First-principles data

With PBE+D3(BJ), we obtain for cadmium tin phosphide (P3m1) (+1.5% uniaxial strain along [11-20], other dimensions held) a DOS within ~0.2 eV of E_F of 0.139 states/eV per atom. Calculations on IrTiO3 (R3) with DFT-PBE yield a DOS within ~0.2 eV of E_F of 0.907 states/eV per atom and a largest local magnetic moment (spin contribution) of 0.252 μ_B. Calculations on Ti3TaSi3Ge (Pmm2) with DFT-r2SCAN yield a DOS within ~0.2 eV of E_F of 0.533 states/eV per atom. Calculations on MoW3 (P2/m) (+4.5% shear strain between [001] and [010]) with WC (remark: doubtful: the differences between the cells may be largely numerical noise or rounding) yield a DOS within ~0.2 eV of E_F of 0.480 states/eV per atom and an average Fermi velocity of 7.460 10⁵ m/s. Calculations on molybdenum (+0.75% biaxial strain in the (001) plane) with PW91 yield a DOS within ~0.2 eV of E_F of 0.636 states/eV per atom and an average Fermi velocity of 7.775 10⁵ m/s. With revPBE, we obtain for rock-salt hafnium nitride a DOS within ~0.2 eV of E_F of 0.314 states/eV per atom and an average Fermi velocity of 10.67 10⁵ m/s. Calculations on Sn8AuSb (C222) (+0.75% biaxial strain in the (001) plane) with DFT-PBEsol yield a DOS within ~0.2 eV of E_F of 0.472 states/eV per atom, a strain energy of 0.942 meV/atom and an average in-plane stress (σ_xx + σ_yy)/2 (tensile > 0) of 0.538 GPa. With AM05, we obtain for Ta3Nb2C5 (R3m) a DOS within ~0.2 eV of E_F of 0.441 states/eV per atom. Calculations on Ni2CoMn (Pmmm) with DFT-PBEsol yield a DOS within ~0.2 eV of E_F of 1.056 states/eV per atom, an average Fermi velocity of 2.428 10⁵ m/s, an electron spin polarization in an energy window around E_F of -11.06 % and a largest local magnetic moment (spin contribution) of 2.935 μ_B. With DFT-PBEsol, we obtain for Pt2Pd3Ge2Sn3 (P3m1) (at 2 GPa) a DOS within ~0.2 eV of E_F of 0.454 states/eV per atom. With WC, we obtain for CdCo3N (Pm-3m) a DOS within ~0.2 eV of E_F of 0.906 states/eV per atom, an electron spin polarization in an energy window around E_F of -42.84 % and a largest local magnetic moment (spin contribution) of 1.008 μ_B. With DFT-r2SCAN, we obtain for VNbN2 (P63/mmc) (on the lattice of VMoN2) a DOS within ~0.2 eV of E_F of 0.272 states/eV per atom. Calculations on FeCo3 (P-6m2) with DFT-PBEsol yield a DOS within ~0.2 eV of E_F of 1.032 states/eV per atom, an average Fermi velocity of 2.619 10⁵ m/s, an electron spin polarization in an energy window around E_F of -66.76 % and a largest local magnetic moment (spin contribution) of 2.549 μ_B. With rev-vdW-DF2, we obtain for NbHfSe2Te2 (P3m1) a DOS within ~0.2 eV of E_F of 0.627 states/eV per atom. Calculations on SnEuNAs (P3m1) with DFT-r2SCAN (remark: doubtful) yield a DOS within ~0.2 eV of E_F of 0.669 states/eV per atom and an electron spin polarization in an energy window around E_F of 6.89 %. Calculations on Ge2SiC (P-6m2) with DFT (LDA) yield a DOS within ~0.2 eV of E_F of 0.204 states/eV per atom and an average Fermi velocity of 3.490 10⁵ m/s. With revPBE, we obtain for MgLa2Ge3Si3 (Amm2) (on the lattice of La2AgGe3Si3) a DOS within ~0.2 eV of E_F of 0.341 states/eV per atom. With DFT-r2SCAN, we obtain for LiO (P42/mmc) (remark: doubtful: the k-mesh, or the interpolation on it, may be too coarse) a DOS within ~0.2 eV of E_F of 0.140 states/eV per atom. Calculations on SnHgSe3 (P3m1) (+2.4% uniaxial strain along [11-20]) with r2SCAN+D3(BJ) yield a DOS within ~0.2 eV of E_F of 0.447 states/eV per atom. Calculations on orthorhombic PtSi (Pnma) (-1.2% biaxial strain in the (001) plane) with DFT-r2SCAN yield a DOS within ~0.2 eV of E_F of 0.235 states/eV per atom, a strain energy of 4.097 meV/atom and an average in-plane stress (σ_xx + σ_yy)/2 (tensile > 0) of -3.549 GPa. Calculations on In2AlP2Bi (P3m1) with DFT (LDA) yield a DOS within ~0.2 eV of E_F of 0.210 states/eV per atom. With DFT-PBEsol, we obtain for Ni2GeSi (Pmc2_1) (-1.5% uniaxial strain along [100]) a DOS within ~0.2 eV of E_F of 0.293 states/eV per atom, a strain energy of 0.796 meV/atom and a longitudinal stress in uniaxial tension (+) or compression (−) of -1.487 GPa. With DFT-PBEsol, we obtain for Mg2AgCd (Fm-3m) (+2% uniaxial strain along [111], other dimensions held) a DOS within ~0.2 eV of E_F of 0.280 states/eV per atom, an average Fermi velocity of 12.53 10⁵ m/s, a strain energy of 2.518 meV/atom and a longitudinal stress in uniaxial tension (+) or compression (−) of 2.368 GPa. With rSCAN, we obtain for YC2 (P6/mmm) (on the lattice of YB2) a DOS within ~0.2 eV of E_F of 0.416 states/eV per atom. With RPBE, we obtain for FeMnSc2O6 (R3) a DOS within ~0.2 eV of E_F of 0.368 states/eV per atom, an electron spin polarization in an energy window around E_F of -100 % and a largest local magnetic moment (spin contribution) of 3.691 μ_B. Calculations on rock-salt ZrC (Fm-3m) with WC yield a DOS within ~0.2 eV of E_F of 0.152 states/eV per atom and an average Fermi velocity of 5.631 10⁵ m/s. Calculations on AuNiMn2 (P4/mmm) with rSCAN yield a DOS within ~0.2 eV of E_F of 0.493 states/eV per atom, an average Fermi velocity of 5.694 10⁵ m/s, an electron spin polarization in an energy window around E_F of -39.57 % and a largest local magnetic moment (spin contribution) of 3.996 μ_B. Calculations on β-brass (CuZn) (Pm-3m) with DFT-r2SCAN yield a DOS within ~0.2 eV of E_F of 0.239 states/eV per atom and an average Fermi velocity of 13.50 10⁵ m/s. Calculations on Nb2SrPbO6 (P4/mmm) with DFT-r2SCAN yield a DOS within ~0.2 eV of E_F of 0.312 states/eV per atom. With revTPSS, we obtain for titanium nitride (on the lattice of ZrN) a DOS within ~0.2 eV of E_F of 0.588 states/eV per atom and an average Fermi velocity of 5.470 10⁵ m/s. With DFT-PBE, we obtain for Zn3Nb (Pm-3m) (on the lattice of VZn3) a DOS within ~0.2 eV of E_F of 0.307 states/eV per atom, an average Fermi velocity of 5.971 10⁵ m/s, a G_Hill of 103.9 GPa, an aggregate Young's modulus Y (VRH) of 263.3 GPa, an elastic modulus C11 of 281.0 GPa and an elastic modulus C12 of 142.6 GPa. With DFT-r2SCAN, we obtain for tungsten carbide (P6_3mc) a DOS within ~0.2 eV of E_F of 0.233 states/eV per atom and an average Fermi velocity of 3.524 10⁵ m/s.